First-principles data

Within HSE06, CaMg<sub>2</sub>CdTe<sub>3</sub>Se in Immm, #71 (remark: doubtful) is found to have a hole effective mass m<sub>h</sub>* harmonically averaged over directions of 0.915 m_0.
YNi<sub>2</sub>Zn<sub>4</sub> (101) in I4/mmm, #139 (film 11.7 angstroms in thickness) was studied in r2SCAN+rVV10, where its DOS near E<sub>F</sub> (about ±0.2 eV) equals 0.577 states/eV per atom.
A Te-on-Sb substitution in Ga<sub>6</sub>As<sub>5</sub>Sb in P3m1, #156 (1/4 substitution) was studied in HSE06, where its calculated maximum bandgap in the neighbourhood of the Fermi energy equals 0.739 eV and its calculated E<sub>gap</sub> (HOMO-LUMO) equals 0.000 eV.
CaAg<sub>2</sub>Ga<sub>2</sub> (100) in P4/nmm, #129 (film 6.4 angstroms in thickness) was studied in HSE06, where its calculated band gap equals 0.00 eV.
Within GAM, Br substituting for Te (next to 3 Hf) in a sheet of Hf3SnSe6Te2 (1 in 6) is found to have a DOS near E<sub>F</sub> (about ±0.4 eV) of 0.155 states/eV per atom.
Within r²SCAN, Ca<sub>3</sub>Zn<sub>2</sub>Ga in P-3m1, #164 is found to have a DOS near E<sub>F</sub> (about ±0.4 eV) of 0.534 states/eV per atom.
cubic CaGeO3 perovskite in Pm-3m was studied in HISS, where its isotropic aggregate V<sub>P</sub> equals 8.924 km s⁻¹, its v<sub>t</sub> (polycrystal) equals 5.247 km s⁻¹ and its Debye temperature from elastic wave velocities equals 798.0 K. In experiments on CaGeO3 (perovskite, Pnma), the longitudinal speed of sound is 8.15 km/s (isotropic aggregate) and the transverse speed of sound is 4.59 km/s (isotropic aggregate).
ZrTi<sub>2</sub>V<sub>2</sub>N<sub>5</sub> in I4/mmm, #139 was studied in PBEsol, where its V/N equals 9.6 Å³ per atom.
Ti<sub>6</sub>RuCu<sub>5</sub> in Cmm2, #35 was studied in PBEsol, where its lowest zone-centre optic mode frequency (negative when imaginary) equals 60.23 cm-1.
Within EAM (force field), the (110) surface of ZrTiFe2 in P4/mmm (10.7 Å film) is found to have an E<sub>surf</sub> of 2.13 J/m^2.
Al substituting for Zn in Zr2CoZn in P4/mmm (1 in 8) was studied in PBEsol+DMFT, where its largest paramagnetic-state d-shell local moment at long times equals 0.574 μB and its largest equal-time local magnetic moment of any d shell equals 1.536 μB.
Within r2SCAN+SOC, RhCu<sub>2</sub>Al<sub>3</sub> (110) in P4/mmm, #123 (film 10.7 angstroms in thickness) is found to have a workfunction of 4.74 eV.
Within mTASK, RhCu2Zn5 in C2/m is found to have a DOS near E<sub>F</sub> (about ±0.4 eV) of 0.249 states/eV per atom.
Within BEEF-vdW, a neutral vacancy on the Se sublattice (next to 1 Sn and 2 Ti) in a sheet of ZrTi<sub>2</sub>Sn<sub>2</sub>Se<sub>10</sub> (30 atoms/cell) is found to have a calculated maximum bandgap in the neighbourhood of the Fermi energy of 0.342 eV and a calculated E<sub>gap</sub> (HOMO-LUMO) of 0.025 eV.
A S-on-P substitution (next to 6 Hf and 3 Os) in HfOsP in P31m, #157 (1/9 substitution) was studied in SCAN, where its DOS near E<sub>F</sub> (about ±0.4 eV) equals 0.402 states/eV per atom.
Within r2SCAN+SOC, ZrTa<sub>2</sub>WC<sub>4</sub> (100) in I-4m2, #119 (film 8.9 angstroms in thickness) is found to have a DOS near E<sub>F</sub> (about ±0.2 eV) of 0.379 states/eV per atom.